TaMoS2Se2 (P-6m2) was studied in r2SCAN meta-GGA, where its density of states within about 0.4 eV of the Fermi energy equals 0.338 states/eV per atom. Within DFT (PBEsol), Cs2MgCdBr6 (No. 164) is found to have a K0 of 14 GPa. A neutral P vacancy (next to 4 In) in In3GaP3Sb (Pm) (32-atom cell, from the pure elements) was studied in DFT (PBEsol), where its defect formation energy equals 1.39 eV. The (0 0 1) surface of Ni (3.5 Å film) was studied in SevenNet-0 (machine-learned potential), where its E_surf equals 2.14 J m⁻². As measured, Ni (Fm-3m) has a mean surface energy of 1.94 J/m² (at melting point, in vacuum, zero creep). Zirconium at the hafnium position (Zr_{Hf}) in HfVSi (No. 129) (12.5% Zr) was studied in rev-vdW-DF2, where its density of states within about 0.4 eV of the Fermi energy equals 0.484 states/eV per atom. CdHg4Te5 (No. 160) was studied in PET-MAD-S 1.6+D3(BJ) (machine-learned potential), where its volume equals 34.8 Å3/atom. Within rVV10, P substituting for Te (site 2 of 4) in SnGeBi4Te8 (P-1) (1 in 16) is found to have a substitution energy E_sub of 1.08 eV. Within DFT (PBE), the (001) surface of Ni2Cu3 (C2/m) (12.1 Å film) is found to have an average nearest-neighbor distance of 2.471 angstrom, a z_max − z_min of the slab's atomic positions of 10.97 angstrom and a shortest interatomic distance d_min of 2.413 angstrom. The (1 0 0) surface of orthorhombic PtSi (No. 62) (8.4 Å film) was studied in DFT-LDA, where its WF equals 5.20 eV. When PtSi (Pnma) is measured, the work function is 5.4 eV (approximate mid-value of reported values). Within DFT (PBEsol), the (10-10) surface of C14 ZrMn2 (P63/mmc) (12.6 Å film) is found to have a density of states within about 0.2 eV of the Fermi energy of 1.289 states/eV per atom, a degree of spin polarisation around EF of 16.06 % and a maximum atom-resolved spin moment of 2.961 μ_B. Niobium at the titanium position (NbTi) in Ti2ZrN3 (No. 139) (1 in 10) was studied in DFT (PBEsol), where its substitution energy E_sub equals 1.23 eV. Within WC, InBSb2 (No. 115) is found to have a density of states within about 0.4 eV of the Fermi energy of 0.179 states/eV per atom.